| crystal | space group | theory | result |
|---|---|---|---|
| V3Mn5 | Cmmm, No. 65 | r2SCAN meta-GGA | vanadium 3d density of states at the Fermi energy per eV per vanadium atom 0.22; manganese 3d density of states at the Fermi energy per eV per manganese atom 0.21 |
| CaAg2Zn3 | P6/mmm, No. 191 | r2SCAN meta-GGA | calcium 3d density of states at the Fermi energy per eV per calcium atom 0.55; silver 4d density of states at the Fermi energy per eV per silver atom 0.036; zinc 3d density of states at the Fermi energy per eV per zinc atom 0.006 |
| LaIrSb | P-62m | r2SCAN meta-GGA | lanthanum 5d density of states at the Fermi energy per eV per lanthanum atom 0.52; lanthanum 4f density of states at the Fermi energy per eV per lanthanum atom 0.078; iridium 5d density of states at the Fermi energy per eV per iridium atom 0.68; antimony 5s density of states at the Fermi energy per eV per antimony atom 0.092; antimony 5p density of states at the Fermi energy per eV per antimony atom 0.48 |
| YCu4Al | Cmmm | r2SCAN meta-GGA | yttrium 4d density of states at the Fermi energy per eV per yttrium atom 0.88; copper 3d density of states at the Fermi energy per eV per copper atom 0.12; aluminum 3p density of states at the Fermi energy per eV per aluminum atom 0.61 |